First-principles data

WSTe [Imm2], sheet, 2 layers
functional: r²SCAN+D3(BJ)
cleavage energy: 0.5 J m-2

hexagonal Ir3Zn [P-6m2]
functional: MACE-MPA-0 (machine-learned potential)
lowest zone-center optical phonon frequency (negative if imaginary): 64.53 cm^-1

rhombohedral RbYIn2Cl6 [R3], sulfur atom occupying a chlorine lattice site (S(Cl)) (site 2 of 2), 1 in 24
functional: PET-OMat-S (machine-learned potential)
energy of substitution: 2.1 eV

monoclinic Co6Ga4SnGe3 [C2]
functional: HSE06
calculated E_gap: 0.0 eV

GeSi12C3 [P1], neutral Si vacancy (site 6 of 12), 32-atom cell, from the pure elements
functional: r²SCAN
E_form: 1.8 eV

orthorhombic Ni6Cu5Al [Immm]
functional: PBEsol
unit-cell parameter a: 3.576 Å
cell parameter along the b axis: 6.859 Å
c: 10.69 Å
calculated density: 8.826 g/cm^3
average nearest-neighbor distance ⟨dNN⟩: 2.462 Å
average distance from Cu to its 12 nearest neighbors: 2.491 Å

tetragonal Mg4HfAg5 [P4/mmm], (110) surface, 9.0 Å film
functional: HSE06
electron work function: 4.0 eV

trigonal TlMnVBr6 [P312], neutral hydrogen interstitial defect (H(i)), 27-atom cell
functional: r²SCAN+rVV10
density of electronic states g(E) within roughly 0.4 eV on either side of the Fermi level: 0.200 states/eV per atom
spin polarization near EF: 100 %
total spin magnetic moment of the cell: 22 μ_B
largest on-site spin moment: 4.581 μ_B

orthorhombic SrTi2Nb2O6 [Cmmm], sulfur atom occupying an oxygen lattice site (S(O)) (3-fold site), 1 in 18
functional: PBEsol
energy of substitution: 3.2 eV

monoclinic Cd5HgS3Te3 [Cm]
functional: r²SCAN0
calculated E_gap: 2.0 eV

rhombohedral Ba2PtNi [R3m], (11-20) surface, 6.5 Å film
functional: LDA
remark: doubtful
electron work function: 1.9 eV

Al3Ga3N5P [P1]
functional: r²SCAN
hole effective mass (harmonic mean over directions): 0.833 m₀
median photon energy of the optical transitions: 7.278 eV
mixing enthalpy with respect to R3 Al6N5P and R3 Ga6N5P: -7.003 meV per atom

tetragonal Zr4GaAl [P4/mcc], neutral gallium vacancy defect (Vac(Ga)), 24-atom cell
functional: HSE06
density of electronic states g(E) within roughly 0.4 eV on either side of the Fermi level: 0.805 states/eV per atom

LaAu4ZnAl2 [R-3m], neutral Al vacancy, 32-atom cell
functional: r²SCAN+SOC
density of electronic states g(E) within roughly 0.4 eV on either side of the Fermi level: 0.381 states/eV per atom

monoclinic Ga7P2As4Sb [Cm], neutral arsenic antisite on the gallium site (As(Ga)) (site 2 of 7), 42-atom cell, from the pure elements
functional: PBEsol
E_form: 1.9 eV

cubic Sc6Sn2N [Fm-3m], neutral native tin interstitial (Sn(i)), 36-atom cell, from the pure elements
functional: r²SCAN
E_form: 2.6 eV